DFT results

We ran MACE-MPA-0 (machine-learned potential) on ordered AlP₀.₆As₀.₄ (R3m, No. 160) and found that its elastic constant C44 is 35.43 GPa.
When a sheet of Cr2F3Cl3 (+2.4% uniaxial strain in its plane, at right angles to a shortest lattice vector) is calculated with r2SCAN (remark: doubtful), the electron affinity is 5.3 eV.
We ran PBE on CrVSe₂Te₂ (P6̄m2, No. 187) (+3% isotropic strain within the (0001) plane) and found that its density of states within about 0.2 eV of the Fermi level is 0.523 states/eV per atom, its spin polarisation near the Fermi level is 50.41 % and its largest spin moment on one atom is 2.607 μB.
When alpha-Ta₅Si₃ (I4/mcm, No. 140) (-0.5% isotropic strain within the (001) plane) is calculated with PBE, the density of states within about 0.4 eV of the Fermi level is 0.352 states/eV per atom.
When CsPbBr₂I (P4/mmm, No. 123) (-1.6% [110] uniaxial strain) is calculated with PBEsol (remark: doubtful: the k-mesh, or the interpolation on it, may be too coarse), the mean electronic relative permittivity is 4.562 and the long-wavelength refractive index (mean over directions) is 2.136.
We ran r2SCAN+rVV10 on Mg3H4O5 (P-3m1) and found that its hole mass (harmonic mean over directions) is 1.269 m_e.
When Al₃PAsSb (Cm, No. 8) is calculated with PET-OMat-S (machine-learned potential), the elastic Debye temperature is 371.9 K.
We ran rVV10 on TiSnS₄ (P6̄m2, No. 187) and found that its density of states within about 0.2 eV of the Fermi level is 0.547 states/eV per atom.
We ran PBE on YLuAl₂O₆ (I4̄2m, No. 121) (at a pressure of 10 GPa) (remark: without LO-TO splitting) and found that its highest zone-center phonon frequency is 827 cm⁻¹.
We ran r2SCAN+rVV10 on H4MnO2Br2 (C2/m) (remark: not the ground state; doubtful) and found that its hole mass (harmonic mean over directions) is 1.567 m_e.
When K2ReF4Cl2 (P4/mmm) (at 4.5 GPa) is calculated with SevenNet-l3i5 (machine-learned potential), the volume is 18 Å³ per atom.
We ran PET-OMat-S (machine-learned potential) on a two-dimensional crystal of ordered PbS₀.₅Se₀.₅ (remark: without LO-TO splitting) and found that its highest zone-center phonon frequency is 237 cm⁻¹.
We ran PBE on wurtzite ZnS (P63mc) (started as wurtzite) and found that its energy relative to the R3m (form 1) structure is 2.01 meV/atom.
When HfNb7N8 (Pmmm) is calculated with PET-OMAD-S (machine-learned potential), the lowest optical phonon at the zone centre (negative if imaginary) is -270.0 cm⁻¹.
When WZrS₂Se₂ (P3m1, No. 156) is calculated with LDA (remark: doubtful: it includes the strain energy of another functional's geometry), the formation energy is -1.0 eV per atom.
We ran PET-OMAD-S (machine-learned potential) on Ta₅NbC₆ (C2/m, No. 12) (+1.6% axial strain along [100] at fixed cross-section) and found that its energy relative to the unstrained cell is 3.892 meV/atom and its uniaxial stress, positive in tension is 7.079 GPa.